Simulation summary

- Cd₂MgZn₃Te₆ (space group P1): DFT (PBEsol) me* 0.09 m0
- Si₃Ge₂Sn (space group I4̄m2): DFT (r2SCAN) me* 0.28 m0
- NaCuInGaTe₄ (space group I4̄): hybrid DFT (HSE06) me* 0.13 m0
- KMgVO₄ (space group Cmcm): LDA+U (remark: doubtful) me* 5.14 m0
- MgZn4O5 (space group I-4): mTASK me* 0.29 m0
- Li₄ZrS₄ (space group I4̄2m): DFT (PBEsol) me* 0.71 m0
- RbLaSeTe (space group R3m): DFT (LDA) me* 0.54 m0
- BaGeS2 (space group Pm): PBEsol+D3 me* 0.63 m0
- Ca₂MgSe₃ (space group P3̄m1): DFT (r2SCAN) me* 0.43 m0
- KAu₂PSe₄ (space group I222): BEEF-vdW me* 0.36 m0
- Tl2LiIrCl6 (space group I4/m): SG4 me* 0.78 m0
- CdAsS2Br (space group C2/m): rMS-RPBEl (remark: doubtful: it relaxed to a cell whose proportions differ from the given one's by over 8%) me* 0.46 m0